First-principles data

Gd2In3Sn3 (space group #47) was studied in r²SCAN+rVV10, where its calculated band gap equals 0.0 eV. Mn3Fe9Co (space group #1) was studied in r2SCAN meta-GGA, where its density equals 7.70 g/cm³, its energy above competing phases equals 103 meV/atom, its cohesive energy equals 4.29 eV/atom and its states at Fermi level equals 0.64 per eV per atom. YMoO3 (space group #62) (gap: HSE06, wavelength: 589, thickness: 500) was studied in r²SCAN+U with independent particles and HSE06's gap, where absorption reaches 1 per μm, where its photon energy at which absorption reaches 1 per μm equals 3.16 eV. Within HSE06 hybrid DFT, Sc2GeTe4 (space group C2/m) is found to have a calculated band gap of 1.5 eV. Within derived from HSE06, and from the study of a defect (r²SCAN, against HSE06's band edges), substitutional sodium on the strontium site in Sr4Ti3O10 (space group #139) is found to have a distance of the dopant's acceptor level from the nearer band edge of 0.58 eV. Ti9O2N4 (space group #12) (slab: large) was studied in r2SCAN meta-GGA (remark: −2.49 eV on another face), where its adsorption energy of F by r2SCAN equals -2.276 eV. Within HSE06 hybrid DFT, In6ReO12 (space group #148) is found to have a calculated band gap of 1.3 eV. The (10-2) surface of delta-Y2S3 (space group P21/m) was studied in r2SCAN meta-GGA, where its surface energy equals 0.5 J/m2.